First-principles data

| Crystal | System | Method | Remark | Energy released on adsorbing a free atom from vacuum (positive if exothermic) [eV] |
|---|---|---|---|---|
| single Pd adatom on uncoated TaC(100) | unreacted with the surface | RPBE | the same calculation in r2SCAN+rVV10 missed its lab check | 2.64 |
| a single Pt adatom on β-Si3N4(10-10) with 4.5 NH2 and 4.5 NH per nm² | unreacted with the surface | r2SCAN+rVV10 | this method missed its lab check; an atom lies within the surface | 2.75 |
| Re adatom on Cu(111) | unreacted with the surface | r2SCAN+rVV10 | this method missed its lab check | 3.13 |
| single Sn atom adsorbed on monolayer 1T-PtSe₂ | unreacted with the surface | PBEsol | the same calculation in r2SCAN+rVV10 missed its lab check; the program warned about an electronic state | 1.98 |